Simulation summary

the aqueous cleavage of the Si-N bond of Si(CH2SiH3)(OH)2-NHSiH3 (a cluster model of SiCN) by OH⁻, 3 further explicit waters, etchant at 1 mol/L, associative path
functional: r2SCAN-D4/SMD//B3LYP-D4
remark: this method missed its lab check; ωB97M-V's Si-N barriers are far below those from measured etch rates
Gibbs energy barrier at 25 °C (largest rise from the reactants or any minimum reached first): 66.7 kJ/mol
log10 of the Eyring rate per bond in s⁻¹ (25 °C, 1 mol/L of etchant): 1.1

β-SiC, S-for-C substitution, charge +2, no free-carrier scattering, 1e20 defects/cm³
functional: PBEsol (partly with r2SCAN force constants) + T-matrix and Boltzmann transport
remark: the same calculation in r2SCAN missed its lab check on dopants that give free carriers; may not be converged in the phonon mesh
lattice thermal conductivity at 300 K (with only the defect's mass change): 373 W/(m K)

amorphous Si3N4 surface with 4.3 NH2 nm⁻² and 4.3 NH nm⁻², reaction [C6H4N3]* + MoCl5 → Cl* + [C6H4N3]MoCl4 at a full inhibitor layer of benzotriazole (bound by benzotriazole + NH2* → C6H4N3* + NH3; 3.4 per nm²), less one molecule per cell,, 1.16 nm² cell, gas at 10 Pa
functional: transition-state theory on r2SCAN+rVV10
remark: not checked against measurements; its edge-sharing tetrahedra may be unusually reactive; one patch of a glass that a learned potential made; the slab has a lower form; with estimated vibrations
log10 of the prefactor of the reaction from the adsorbed state in s⁻¹ (400 °C): 13.2
log10 of the rate constant of the reaction from the adsorbed state in s⁻¹ (400 °C): 4.6

HfO2/SiO2 gate stack on Si(001), Si atom (bonded to 2 O at 1.62 to 1.65 Å and 2 Si at 2.38 to 2.40 Å; 0.3 Å into the Si from the Si/SiO2 interface at the channel's lower face) in a stack
functional: HSE06 ΔSCF
remark: atoms' shifts narrowly missed their lab check; one small model of the interface; the frozen core made Si's shifts 12% too large in test molecules
core-level Si 2p binding-energy shift (relative to the mean line inside the Si): 1.81 eV

free-standing (011) slab of monoclinic (P21/c) ZrO2 with 8 cation layers, with 1 HCl taken up on each face per 38 Å² cell
functional: r2SCAN on r2SCAN+rVV10 geometries
remark: not checked against measurements
surface energy (mean of both faces, relative to the crystal and free HCl at 0 K): 0.48 J/m2
energy relative to the bulk monoclinic (P21/c) phase and free HCl at 0 K: 141.5 meV per cation
energy change from the bare film (per HCl taken up, negative if favorable): -2.630 eV

parallel-plate capacitor of wurtzite-type AlN(0001) with both Ir(111) plates grounded, 8 cation planes thick, fcc Ir strained to fit the film, abrupt single-domain model, planes counted from the interface that the polarization points away from
functional: r2SCAN+rVV10
remark: not checked against measurements
density of states at the Fermi level in cation plane 1: 0.011 per eV per cation
density of states at the Fermi level in cation plane 2: 0.0011 per eV per cation
density of states at the Fermi level in cation plane 3: 0.00013 per eV per cation
density of states at the Fermi level in cation plane 4: 2.1e-05 per eV per cation
density of states at the Fermi level in cation plane 5: 5.3e-05 per eV per cation
density of states at the Fermi level in cation plane 6: 0.00052 per eV per cation

clean In0.5Ga0.5As(110) slab, etch step *InCl2 + Cl2(g) → *InCl2-Cl + Cl (on 1 As and 1 In) (Cl2 splitting its Cl-Cl bond; once the site has reacted with 2 Cl2), 1.46 nm² cell
functional: transition-state theory on rev-vdW-DF2//r2SCAN+rVV10
remark: not checked against measurements; a barrierless path may exist; a lower path may exist; a surface atom is also pulled from its site; the alloy is an ordered stand-in; the saddle may be that of another motion
log10 of the rate of crossing the barrier in s⁻¹ (from the gas at 1 Torr, per free site, 600 °C): 4.0
log10 of the rate constant of crossing the barrier in s⁻¹ (from an intermediate, 25 °C): 8.4
log10 of the rate constant of crossing the barrier in s⁻¹ (from an intermediate, 250 °C): 10.0
log10 of the rate constant of crossing the barrier in s⁻¹ (from an intermediate, 600 °C): 10.8

H2_ad → 2 H_ad on Ir(111) with a preadsorbed O layer of 9.7 atoms nm⁻², 1.03 nm² cell
functional: r2SCAN+rVV10//rev-vdW-DF2
remark: the same calculation in rev-vdW-DF2 missed its lab check on clean surfaces' barriers; the barrier may be too high, as the path starts above the reactants' lowest state; a stray imaginary mode, so a lower structure may lie near; the layer rearranges into a higher form than its reference, and a lower one may exist; the search may have missed a lower arrangement of the layer; DFT didn't follow the whole path; the clean surface's value is doubtful
energy of the transition state less that on the clean surface, both relative to the gas: 0.33 eV

reaction Si(SiH3)(OH)F-SiH3 + HF (Si-Si cleavage, aqueous, Si cluster model), 3 further explicit waters, etchant at 1 mol/L, associative path
functional: ωB97M-V/C-PCM//B3LYP-D4
remark: this method missed its lab check
Gibbs energy barrier at 25 °C (largest rise from the reactants or any minimum reached first): 88.5 kJ/mol
log10 of the Eyring rate per bond in s⁻¹ (25 °C, 1 mol/L of etchant): -2.7

gaseous ReS, name: rhenium monosulfide
functional: binary-encounter-Bethe (BEB) theory on Hartree-Fock orbitals with an ωB97M-V threshold
remark: not checked against measurements; Hartree-Fock's electronic state may differ from DFT's; a ground state's spin is unsure
peak total electron-impact ionization cross section: 9.90 Å²
electron energy at the peak of the ionization cross section: 58 eV

NiAl (No. 221), (6 -1 1) face, unreconstructed, vicinal to Al-ended (100), second lowest-energy edge termination in PBEsol at midway chemical potentials, whose least coordinated atom is Al with 6 neighbours, stoichiometric
functional: DFT-PBEsol
remark: not checked against measurements
surface energy (chemical potentials midway between the pure elements' limits): 2.25 J/m2

the gas-phase dissociative electron attachment e⁻ + ScCl3(OH2) → ScCl3⁻ + H2O
functional: PBE0-D3(BJ)//ωB97X-D3(BJ)
remark: not checked against measurements
thermochemical threshold energy at 0 K: -0.66 eV